{"formula": "orthorhombic Pd4Au5", "sg": "Immm", "case": "(010) surface plane, 8.5 Å thick film", "xc": "DFT-r2SCAN", "average nearest-neighbor distance ⟨d_NN⟩ [Å]": 2.764, "slab thickness between the outermost nuclei [Å]": 7.134, "closest atom–atom distance [Å]": 2.744}
{"formula": "tetragonal BaAl2Si2", "sg": "I4/mmm", "case": "neutral silicon monovacancy, 25-atom host supercell", "xc": "DFT (LDA)", "DOS near E_F (about ±0.4 eV) [states/eV per atom]": 0.333}
{"formula": "K2TeI4", "sg": "I4/mmm", "case": "neutral I vacancy, 28-atom cell, from the pure elements", "xc": "DFT-r2SCAN", "formation enthalpy [eV]": 1.70}
{"formula": "tetragonal Sc2Ag3", "sg": "I4/mmm", "xc": "DFT-r2SCAN", "lattice constant a [Å]": 3.503, "c-axis lattice parameter [Å]": 15.61, "ρ [g/cc]": 7.170, "average nearest-neighbor distance ⟨d_NN⟩ [Å]": 2.910, "mean separation ⟨d⟩ between silver and its 14 closest neighbors [Å]": 3.113}
{"formula": "hexagonal Hf2Ge", "sg": "P-62m", "case": "zirconium replacing hafnium (11-fold site), 1 out of 18", "xc": "DFT-PBEsol", "substitutional energy [eV]": -0.26}
{"formula": "tetragonal Hf5Te4", "sg": "I4/m", "case": "platinum replacing hafnium (12-fold site), 10% Pt doping", "xc": "rev-vdW-DF2", "DOS near E_F (about ±0.4 eV) [states/eV per atom]": 0.570}
{"formula": "monoclinic Sc5MoN6", "sg": "C2/m", "case": "(010) surface plane, 14.0 Å thick film", "xc": "DFT-r2SCAN", "average nearest-neighbor distance ⟨d_NN⟩ [Å]": 2.129, "slab thickness between the outermost nuclei [Å]": 12.31, "closest atom–atom distance [Å]": 1.965}
{"formula": "tetragonal TiV5Mn4", "sg": "P4/mmm", "case": "(101) surface plane, 11.2 Å thick film", "xc": "DFT-r2SCAN", "specific surface energy [J m⁻²]": 3.38}
{"formula": "orthorhombic Pd3Bi", "sg": "Pmma", "case": "magnesium replacing bismuth (site 2 of 2), 1 out of 8", "xc": "DFT-r2SCAN", "DOS near E_F (about ±0.4 eV) [states/eV per atom]": 0.480}
{"formula": "rhombohedral PtTe", "sg": "R-3m", "case": "selenium replacing platinum, 1 out of 14", "xc": "DFT (LDA)", "DOS near E_F (about ±0.4 eV) [states/eV per atom]": 0.472}
{"formula": "orthorhombic Ca2Hf3ZrIr4", "sg": "C222", "xc": "MS2", "calculated bandgap energy [eV]": 0.00}
{"formula": "triclinic CuSnF6", "sg": "P-1", "xc": "DFT-HSE06", "net spin moment [Bohr magnetons per atom]": 0.12}